Simulation summary

| compound | system | functional | remark | result |
|---|---|---|---|---|
| reaction Ir(EtCp)(chd)* → Ir(cyclo[C(CH2CH2)CHCHCHCH])(chd)* + H* on Ir(100) | chd: 1,3-cyclohexadiene | harmonic transition-state theory on optB88-vdW//rev-vdW-DF2 | the same calculation in rev-vdW-DF2 missed its lab check on barriers; an adsorbed state has a lower form, perhaps behind a barrier | log10 of the forward rate constant in s⁻¹ at 200 °C 5.5; log10 of the forward rate constant in s⁻¹ at 300 °C 6.7; log10 of the forward rate constant in s⁻¹ at 400 °C 7.5 |
| the reaction CH3OH* → CH3* + OH* on Ru(10-15) precovered with 8.9 CO per nm² | 1.35 nm² cell | harmonic transition-state theory on optB88-vdW//rev-vdW-DF2 | the same calculation in rev-vdW-DF2 missed its lab check on clean surfaces' barriers; the layer rearranges into a higher form than its reference, and a lower one may exist; the search may have missed a lower arrangement of the layer | log10 of the forward rate constant in s⁻¹ at 200 °C -1.4; log10 of the forward rate constant in s⁻¹ at 300 °C 1.2; log10 of the forward rate constant in s⁻¹ at 400 °C 3.1; log10 of the backward rate constant in site⁻¹ s⁻¹ at 300 °C and unit coverages -2.4; log10 of the reactive sticking coefficient at 300 °C, neglecting site blocking by the layer -8.5 |
| CHCHCCHCHCHCO(ads) → CHCHCHCCHCH(ads) + CO(ads) on Rh(100) | - | harmonic transition-state theory on optB88-vdW//rev-vdW-DF2 | the same calculation in rev-vdW-DF2 missed its lab check on barriers | log10 of the forward rate constant in s⁻¹ at 200 °C 4.7; log10 of the forward rate constant in s⁻¹ at 300 °C 6.2; log10 of the forward rate constant in s⁻¹ at 400 °C 7.4; log10 of the backward rate constant in site⁻¹ s⁻¹ at 300 °C and unit coverages 1.5 |
| elementary step SiHCl3* → SiCl3* + H* on the Si termination of tetragonal MoSi2(112) at 8.1 nm⁻² Cl precoverage | slab cell with a surface area of 1.24 nm² | harmonic transition-state theory on RPBE//rev-vdW-DF2 | the surface itself rearranges; the layer has a lower arrangement that the search missed; the layer rearranges into a higher form than its reference, and a lower one may exist; may include a further rebuilding of the surface; may be too fast, as any rise to the separated fragments isn't counted; the reactant is unbound in this method, so this means little | log10 of the forward rate constant in s⁻¹ at 200 °C -22.9; log10 of the forward rate constant in s⁻¹ at 300 °C -16.8; log10 of the forward rate constant in s⁻¹ at 400 °C -12.5 |
| reaction Mo(Cp)* + O* → Mo* + cyclo[CH(O)CHCHCHCH]* on Mo(110) | - | harmonic transition-state theory on optB88-vdW//rev-vdW-DF2 | the same calculation in rev-vdW-DF2 missed its lab check on barriers; an adsorbate's ring lies on the surface, and has nearly left its metal; the saddle has no imaginary mode on a rigid slab; the saddle is only one stage's, and another may be higher; a lower path, on which other bonds change too, may exist; the barrier may be far too high, as the path may not begin at the reactant's lowest pose; DFT didn't follow the whole path | log10 k_fwd (s⁻¹ per site, unit coverages) at 200 °C -12.1; log10 k_fwd (s⁻¹ per site, unit coverages) at 300 °C -7.9; log10 k_fwd (s⁻¹ per site, unit coverages) at 400 °C -5.0 |
| Al(CH3)2Cl* → Al(CH3)2* + Cl* step on Al3Ta(110) with Al termination and 8.6 Cl per nm² preadsorbed | slab cell with a surface area of 1.4 nm² | harmonic transition-state theory on RPBE//rev-vdW-DF2 | the surface itself rearranges; an adsorbed state may be short-lived; the layer has a lower arrangement that the search missed; the layer rearranges into a higher form than its reference, and a lower one may exist; may include a further rebuilding of the surface; may be too fast, as any rise to the separated fragments isn't counted; the reactant is unbound in this method, so this means little | log10 of the forward rate constant in s⁻¹ at 200 °C 7.1; log10 of the forward rate constant in s⁻¹ at 300 °C 8.4; log10 of the forward rate constant in s⁻¹ at 400 °C 9.3 |
| the reaction SiBr2Cl2* → SiBrCl2* + Br* on Si-terminated ZrSi2(021) (axes c < a < b) | - | harmonic transition-state theory on rev-vdW-DF2 | this method missed its lab check on barriers; DFT didn't follow the whole path | log10 of the forward rate constant in s⁻¹ at 200 °C 10.5; log10 of the forward rate constant in s⁻¹ at 300 °C 10.9; log10 of the forward rate constant in s⁻¹ at 400 °C 11.1; log10 of the backward rate constant in site⁻¹ s⁻¹ at 300 °C and unit coverages -5.2; base-10 logarithm of the reactive sticking coefficient at 300 °C -2.5 |
| Pt(PF3)2(ads) → Pt(PF3)(ads) + PF3(ads) on Pt(111) | - | harmonic transition-state theory on RPBE//rev-vdW-DF2 | the barrier may be far too high, as the top wasn't joined to the reactant; no saddle, as the path falls straight to the products | log10 of the forward rate constant in s⁻¹ at 200 °C 6.3; log10 of the forward rate constant in s⁻¹ at 300 °C 7.3; log10 of the forward rate constant in s⁻¹ at 400 °C 8.0; log10 of the backward rate constant in site⁻¹ s⁻¹ at 300 °C and unit coverages 7.2 |
| reaction N(CH3)2* → CH3NCH2* + H* on Al-terminated D023-ZrAl3(110) | - | harmonic transition-state theory on optB88-vdW//rev-vdW-DF2 | the same calculation in rev-vdW-DF2 missed its lab check on barriers | log10 of the forward rate constant in s⁻¹ at 200 °C -1.1; log10 of the forward rate constant in s⁻¹ at 300 °C 1.4; log10 of the forward rate constant in s⁻¹ at 400 °C 3.3; log10 of the backward rate constant in site⁻¹ s⁻¹ at 300 °C and unit coverages 8.8 |
| CH3C(CH3)NCCH3* → CH3C(CH3)N* + CH3C* on Al-terminated Ni2Al3(10-11) | - | harmonic transition-state theory on optB88-vdW//rev-vdW-DF2 | the same calculation in rev-vdW-DF2 missed its lab check on barriers | log10 of the forward rate constant in s⁻¹ at 200 °C 4.3; log10 of the forward rate constant in s⁻¹ at 300 °C 6.1; log10 of the forward rate constant in s⁻¹ at 400 °C 7.3; log10 of the backward rate constant in site⁻¹ s⁻¹ at 300 °C and unit coverages -8.5 |
| the reaction SiH3SiHSiH3* → SiH3SiH* + SiH3* on Sc/Si-terminated ScSi(010) (axes c < a < b) | - | harmonic transition-state theory on rev-vdW-DF2 | this method missed its lab check on barriers | log10 of the forward rate constant in s⁻¹ at 200 °C 9.7; log10 of the forward rate constant in s⁻¹ at 300 °C 10.1; log10 of the forward rate constant in s⁻¹ at 400 °C 10.4; log10 of the backward rate constant in site⁻¹ s⁻¹ at 300 °C and unit coverages 4.9 |
| reaction Co(tmeda)Cl* → CoCl* + tmeda* on Co(0001) | tmeda: tetramethylethylenediamine | harmonic transition-state theory on rev-vdW-DF2 | this method missed its lab check on barriers; a pose with a barely broken bond is lower; no saddle, and the path may rise further | log10 of the forward rate constant in s⁻¹ at 200 °C 3.2; log10 of the forward rate constant in s⁻¹ at 300 °C 5.0; log10 of the forward rate constant in s⁻¹ at 400 °C 6.3 |
| reaction Sc(N(CH3)2)3* → Sc(N(CH3)2)2* + N(CH3)2* on Al/Sc-terminated Al3Sc(111) precovered with 10.3 H per nm² | slab cell with a surface area of 2.03 nm² | harmonic transition-state theory on RPBE//rev-vdW-DF2 | the surface itself rearranges; may be too fast, as any rise to the separated fragments isn't counted | log10 of the forward rate constant in s⁻¹ at 200 °C 0.8; log10 of the forward rate constant in s⁻¹ at 300 °C 2.8; log10 of the forward rate constant in s⁻¹ at 400 °C 4.2 |
| the reaction Al(CH3)F* → AlF* + CH3* on Al/Ru-terminated RuAl(110) | - | harmonic transition-state theory on r²SCAN+rVV10//rev-vdW-DF2 | the same calculation in rev-vdW-DF2 missed its lab check on barriers; no saddle, as the path falls straight to the products; the slab's lower magnetic state isn't used | log10 of the forward rate constant in s⁻¹ at 200 °C 12.2; log10 of the forward rate constant in s⁻¹ at 300 °C 12.2; log10 of the forward rate constant in s⁻¹ at 400 °C 12.2; log10 of the backward rate constant in site⁻¹ s⁻¹ at 300 °C and unit coverages 10.2 |
| reaction SiH3CH3* → SiH2CH3* + H* on Si-terminated MnP-type RhSi(011) (axes b < a < c) precovered with 4.4 PF3 per nm² | slab cell with a surface area of 1.58 nm² | harmonic transition-state theory on RPBE//rev-vdW-DF2 | the reactant is unbound in this method, so this means little | log10 of the forward rate constant in s⁻¹ at 200 °C 3.0; log10 of the forward rate constant in s⁻¹ at 300 °C 4.3; log10 of the forward rate constant in s⁻¹ at 400 °C 5.3 |
| elementary step *SiCl2I → *SiClI + *Cl on the Ni/Si-terminated (010) facet of NiSi in the cell setting with b < a < c | - | harmonic transition-state theory on optB88-vdW//rev-vdW-DF2 | the same calculation in rev-vdW-DF2 missed its lab check on barriers | log10 of the forward rate constant in s⁻¹ at 200 °C 10.5; log10 of the forward rate constant in s⁻¹ at 300 °C 10.9; log10 of the forward rate constant in s⁻¹ at 400 °C 11.2; log10 of the backward rate constant in site⁻¹ s⁻¹ at 300 °C and unit coverages 4.4 |
| the reaction SiCl4* → SiCl3* + Cl* on Si-terminated Mo3Si(110) precovered with 5.9 I per nm² | 1.35 nm² cell | harmonic transition-state theory on rev-vdW-DF2 | this method missed its lab check on clean surfaces' barriers; the layer rearranges into a higher form than its reference, and a lower one may exist; DFT didn't follow the whole path; may be too fast, as any rise to the separated fragments isn't counted | log10 of the forward rate constant in s⁻¹ at 200 °C -16.0; log10 of the forward rate constant in s⁻¹ at 300 °C -11.2; log10 of the forward rate constant in s⁻¹ at 400 °C -7.8; log10 of the reactive sticking coefficient at 300 °C, neglecting site blocking by the layer -24.7 |
| dissociation of adsorbed C2H4 into 2 adsorbed CH2 on the Hf/N-terminated HfN(100) surface | - | harmonic transition-state theory on optB88-vdW//rev-vdW-DF2 | the same calculation in rev-vdW-DF2 missed its lab check on barriers | log10 of the forward rate constant in s⁻¹ at 200 °C -2.9; log10 of the forward rate constant in s⁻¹ at 300 °C 0.0; log10 of the forward rate constant in s⁻¹ at 400 °C 2.0; log10 of the backward rate constant in site⁻¹ s⁻¹ at 300 °C and unit coverages 5.6; base-10 logarithm of the reactive sticking coefficient at 300 °C -6.3 |
| CHNHC* → CHNC* + H* on Co/Si-terminated CoSi2(110) | - | harmonic transition-state theory on optB88-vdW//rev-vdW-DF2 | the same calculation in rev-vdW-DF2 missed its lab check on barriers | log10 of the forward rate constant in s⁻¹ at 200 °C 7.8; log10 of the forward rate constant in s⁻¹ at 300 °C 8.8; log10 of the forward rate constant in s⁻¹ at 400 °C 9.5; log10 of the backward rate constant in site⁻¹ s⁻¹ at 300 °C and unit coverages 9.8 |
| reaction AlCpCl2* → AlCl2* + (Cp)* on Al-terminated NiAl(100) | - | harmonic transition-state theory on rev-vdW-DF2 | this method missed its lab check on barriers; an adsorbate's ring lies on the surface, and has nearly left its metal | log10 of the forward rate constant in s⁻¹ at 200 °C 12.4; log10 of the forward rate constant in s⁻¹ at 300 °C 12.6; log10 of the forward rate constant in s⁻¹ at 400 °C 12.7 |
| reaction HiPr-amd* → iPr-amd* + H* on Al/Cu-terminated θ-CuAl2(101) | HiPr-amd: N,N'-diisopropylacetamidine, iPr-amd: N,N'-diisopropylacetamidinate | harmonic transition-state theory on optB88-vdW//rev-vdW-DF2 | the same calculation in rev-vdW-DF2 missed its lab check on barriers | log10 of the forward rate constant in s⁻¹ at 200 °C 6.9; log10 of the forward rate constant in s⁻¹ at 300 °C 8.0; log10 of the forward rate constant in s⁻¹ at 400 °C 8.7; log10 of the backward rate constant in site⁻¹ s⁻¹ at 300 °C and unit coverages 2.5; base-10 logarithm of the reactive sticking coefficient at 300 °C 0.0 |
| the reaction Ti(CH3)Cl3* → Ti(CH3)Cl2* + Cl* on Al-terminated γ-TiAl(110) precovered with 8.8 H per nm² | 1.37 nm² cell | harmonic transition-state theory on RPBE//rev-vdW-DF2 | may be too fast, as any rise to the separated fragments isn't counted | log10 of the forward rate constant in s⁻¹ at 200 °C 9.2; log10 of the forward rate constant in s⁻¹ at 300 °C 9.9; log10 of the forward rate constant in s⁻¹ at 400 °C 10.4; log10 of the reactive sticking coefficient at 300 °C, neglecting site blocking by the layer 0.0 |
| reaction SiCl4* → SiCl3* + Cl* on Si-terminated PtSi(011) (axes b < a < c) precovered with 3.8 PF3 per nm² | slab cell with a surface area of 1.58 nm² | harmonic transition-state theory on rev-vdW-DF2 | this method missed its lab check on clean surfaces' barriers; the layer has a lower arrangement that the search missed; the barrier may be too high, as the path starts above the reactants' lowest state; the surface itself rearranges; the layer rearranges into a higher form than its reference, and a lower one may exist; may be too fast, as any rise to the separated fragments isn't counted | log10 of the forward rate constant in s⁻¹ at 200 °C -0.7; log10 of the forward rate constant in s⁻¹ at 300 °C 1.5; log10 of the forward rate constant in s⁻¹ at 400 °C 3.1; log10 of the reactive sticking coefficient at 300 °C, neglecting site blocking by the layer -11.5 |
| the reaction Ti(CH3NCH2)(N(CH3)2)* → Ti(N(CH3)2)* + CH3NCH2* on Si/Ti-terminated Ti5Si3(0001) | - | harmonic transition-state theory on optB88-vdW//rev-vdW-DF2 | the same calculation in rev-vdW-DF2 missed its lab check on barriers; the program warned about an electronic state | log10 of the forward rate constant in s⁻¹ at 200 °C 4.8; log10 of the forward rate constant in s⁻¹ at 300 °C 6.3; log10 of the forward rate constant in s⁻¹ at 400 °C 7.3; log10 of the backward rate constant in site⁻¹ s⁻¹ at 300 °C and unit coverages 10.7 |